Computed values

formula  space group  case  method  remark  result
first transition state for Ga–N bond cleavage in GaF2(H2O)-NHGa(OH)2(H2O) (GaN cluster model) by HCl in water  -  3 further explicit waters, etchant at 1 mol/L, its parts already together, a path on which the metal first binds the new group; at this point: Ga-Cl forms  B3LYP-D4/C-PCM  -  Ga-N distance (bond to the leaving group) 1.962 Å; magnitude of the imaginary frequency 66 cm-1; Ga-Cl distance (forming bond) 2.897 Å; angle between the forming bond and the bond to the leaving group 80 degrees
Sc in place of one Al atom 2.2 Å below the Al/Rh-terminated RhAl(110) surface  -  -  rev-vdW-DF2  this method missed its lab check on pure metals  substitution energy (Sc taken from solid Sc, Al returned to solid Al) 0.09 eV; segregation energy (from the like site 4.3 Å deep, negative if this site is favored) 0.00 eV
fluorinated anatase TiO2(101), with 5.2 terminal F and 5.2 bridging F per nm²  -  C atom (bonded to H and 2 O) of intact adsorbed HCOOH, coverage 0.86 per nm²  r²SCAN on r²SCAN+rVV10 geometries  -  Bader charge of C (ground state) 1.69 e
tetragonal (P42/nmc) HfO2 with Al on 6.25% of the cation sites and W on 3.12% of the cation sites  -  stress-free, one quasi-random Hf29Al2WO64 cell  r2SCAN  the same calculation in r2SCAN+rVV10 missed its lab check; the tetragonal cell is distorted, and is tetragonal only on average  energy relative to the polar Pca21 phase 14.1 meV per formula unit
Al  Fm-3m  diffusion of interstitial Br, P_HBr = P_H2 = 1 bar, hypothetical dilute solution with compound formation suppressed  r²SCAN + harmonic transition-state theory  not checked against measurements; the small cell strains the interstitial, raising its energy; the small cell strains the saddle, raising its energy; the barrier differs much at the rougher settings that chose the path  log10 of the permeability in atoms/(m s) (100 °C) -61.0; log10 of the permeability in atoms/(m s) (400 °C) -26.0; log10 of the permeability in atoms/(m s) (800 °C) -9.6
amorphous mixed oxide of indium, gallium and zinc in the atomic proportions 3:2:1  -  Zn atom (neighbours O at 1.93, 1.99, 2.01 and 2.06 Å; nearest metal Ga at 2.86 Å), defect-free, melt-quenched sample 4  r²SCAN ΔSCF  not checked against measurements; a learned potential made the glass  core-level Zn 2p binding-energy shift (relative to its element's mean in the defect-free film) 0.13 eV
freestanding (001)-oriented antipolar Pbca ZrO2 thin film with a thickness of 6 cation layers  -  a × b × c = 10.1 × 5.3 × 5.1 Å for indexing, unterminated, 1 Al_Zr and 1 H_i in a 53 Å² surface cell, dopants in the surface-most cation layer  PBEsol on r²SCAN+rVV10 geometries  not checked against measurements  solution energy (taking up corundum and H2O and giving off monoclinic ZrO2) -0.710 eV per Al; change on doping in the vacuum-level step (face near the dopants minus far face) -0.01 eV
the reaction cyclo[C(O)CCHCHCHCCHCH]* → CHCHCCHCHCHCCO* on Rh(100)  -  -  harmonic transition-state theory on optB88-vdW//rev-vdW-DF2  the same calculation in rev-vdW-DF2 missed its lab check on barriers  log10 of the forward rate constant in s⁻¹ (200 °C) 4.6; log10 of the forward rate constant in s⁻¹ (300 °C) 6.2; log10 of the forward rate constant in s⁻¹ (400 °C) 7.3; log10 of the backward rate constant in s⁻¹ (300 °C) -4.5
oxygen interstitial close to the amorphous HfO2/amorphous Al2O3 interface  -  located 0.1 Å from interface 2 within a-Al2O3, at q = 0 bonded to 1 Al + 2 Hf + 1 O, at q = -2 bonded to 1 Al + 2 Hf  TASK  one site in one model; a metastable level in HSE06; not converged with the cell's size; the same calculation in HSE06 missed its lab check  transition level above valence band of amorphous HfO2 (0/-1) 1.09 eV; transition level above valence band of amorphous HfO2 (-1/-2) 0.72 eV
Re  P63/mmc  Zr diffusing by the vacancy mechanism, substituting for Re, as a complex with a vacant Re site  optB86b-vdW on r²SCAN geometries  not checked against measurements  migration barrier (within the (001) plane) 1.76 eV; upper bound on the migration barrier (in all three dimensions) 1.83 eV; top of the highest hop in which the guest moves (above the lowest guest-vacancy pair) 1.76 eV; solute-vacancy binding energy (positive if they attract) 0.64 eV
layered hexagonal Al0.75Sc0.25N (layers constrained to be planar) co-doped with 2.08% Si on the cation sublattice and 2.08% C on the anion sublattice  -  zero pressure, one Al35Sc12SiCN47 SQS  PBEsol  the same calculation in HSE06 missed its lab check  calculated band gap (counting any defect levels) 1.7 eV
ScAl  Pm-3m  Y migration by the vacancy mechanism, on Sc's site, paired with a vacancy of Sc, rich limits set by the pure elements or spontaneous vacancies, ignoring other compounds  r2SCAN  this method missed its lab check; the whole cell distorts, so it may depend on the cell's size; an upper bound; diffusion in real samples may be far faster  activation energy of diffusion with equilibrium vacancies (Sc-rich) 2.80 eV; activation energy of diffusion with equilibrium vacancies (Al-rich) 1.82 eV
amorphous InGaZnO4 surface with 6.9 OH groups per nm²  -  band of the Ga-O stretch of OH bonded to Ga (the lower in wavenumber of 2 such; one mode per cell) at the reacting site before the step O-H* + O-AlMe2* → (O)2AlMe* + CH4 (earlier: AlMe3 monomer binds at O-H and loses Me as CH4), computational cell 1.2 nm² in area  rev-vdW-DF2  such values missed their lab check in r2SCAN+rVV10; one small patch, and a learned potential made the glass  harmonic wavenumber 584 cm-1
amorphous In-Ga-Zn oxide (In:Ga:Zn = 1:4:1)  -  O atom (bonded to 1 In, 1 Ga and 1 Zn; 3.39 Å from the defect) at an O vacancy (charge +2; the missing O was bonded to 3 Ga; nearest metals Ga at 1.7 Å, Ga at 2.3 Å, Ga at 2.3 Å, Ga at 3.4 Å and Ga at 3.6 Å)  r2SCAN  such values missed their lab check; a learned potential made the glass  quadrupole coupling C_Q of ¹⁷O 4.92 MHz; field-gradient asymmetry η 0.56
amorphous mixed oxide of indium, gallium and zinc in the atomic proportions 4:1:1  -  In atom (bonded to 5 O; to 6 O without the defect; 2.46 Å from the defect) at an O vacancy with one H 3.6 Å away (charge -1; as H on metal; the missing O was bonded to 2 In, 1 Ga and 1 Zn; the metals nearest to the vacant site are Zn at 1.8 Å, In at 1.8 Å, Zn at 2.5 Å, In at 2.7 Å and In at 3.5 Å)  LAK on r²SCAN geometries  such values missed their lab check, which had only other elements; a learned potential made the glass; it may ionize in a larger cell; metals trap two of the electrons, and in HSE06 such forms are almost never as stable as charge +1  quadrupole coupling C_Q of ¹¹⁵In 306 MHz
Si0.5Ge0.5(001)/SiO2 interface with Si0.5Ge0.5 pseudomorphically strained to Si  -  Si dangling bond (backed by two Si and one Ge, a centre of the Pb family) near the interface, 0.9 Å into the Si0.5Ge0.5 from interface 1, total charge 0, reaction: Si-H + HF → Si-F + H2  RPBE  one path at one site in one model; not checked against measurements  energy of the initial state relative to the neutral passivated site alone and HF in the gas 0.15 eV; energy of the transition state relative to the neutral passivated site alone and HF in the gas 1.54 eV; reaction energy from separated reactants to separated products -0.77 eV